## In2BP2As (I-4m2, #119)
MACE-MPA-0 (machine-learned potential) results
Voigt–Reuss–Hill shear modulus: 16.48 GPa
polycrystalline Young's modulus (Hill): 45.79 GPa
C11: 94.95 GPa
C12: 36.15 GPa
C13: 68.12 GPa
C33: 119.4 GPa

## PbSi5C5Sn (P3m1, #156)
PBEsol results
V/N: 14 Å³/atom

## ordered Ga0.5Al0.5N (P3m1, #156)
PBE0@PBE results
theoretical electronic band gap: 4.4 eV

## Hf3Zr2TiN6 (C2/m), +3.6% uniaxial strain along [001]
r2SCAN results
density of electronic states g(E) within roughly 0.4 eV on either side of the Fermi level: 0.311 states/eV per atom
elastic strain energy: 15.55 meV atom⁻¹
stress along the uniaxial loading direction (positive for tension): 12.38 GPa

## TaVRe (Imma, #74), -1% uniaxial strain parallel to [001]
PBE results
density of electronic states g(E) within roughly 0.2 eV on either side of the Fermi level: 0.859 states/eV per atom

## tungstia (Pm-3m, #221), (001) biaxial strain, ε = -1%
PBE results
remark: without LO-TO splitting
maximum zone-center phonon frequency (no LO-TO splitting): 602 cm-1

## LuCo2SnGe (I4mm, #107)
PBE results
density ρ: 9.285 g cm⁻³
mean distance to the closest neighbouring atom: 2.490 Å
lattice parameter along the a axis: 4.005 Å
lattice parameter c: 10.80 Å
avg. NN distance at the Lu site (12 neighbors): 3.103 Å

## Mg4Zn3O7 (C2/m), C2/m order with 43% unlike pairs
MACE-MPA-0 (machine-learned potential) results
E_form: -2.2 eV/atom

## Ba2AgSb (Fm-3m, #225)
PBEsol results
lattice parameter along the a axis: 8.209 Å
density ρ: 6.055 g cm⁻³
mean distance to the closest neighbouring atom: 3.555 Å
minimum distance from Sb to its nearest neighbors: 3.555 Å
maximum distance from Sb to its first-shell neighbors: 3.555 Å

## PdSi (Pm-3m)
r2SCAN results
density of electronic states g(E) within roughly 0.2 eV on either side of the Fermi level: 0.310 states/eV per atom
average v_F: 9.599 10⁵ m/s
Voigt–Reuss–Hill shear modulus: 25.25 GPa
polycrystalline Young's modulus (Hill): 72.09 GPa
relative total energy (P213 phase taken as zero): 124.3 meV atom⁻¹
Poisson's ratio (Voigt–Reuss–Hill average): 0.428

## Ti2TaCo6Pt3 (Pmm2, #25)
PBE results
density of electronic states g(E) within roughly 0.4 eV on either side of the Fermi level: 0.899 states/eV per atom

## Y2ScGaN4 (P2/m, #10)
r2SCAN results
lowest zone-centre optic mode frequency (negative when imaginary): -101.7 cm-1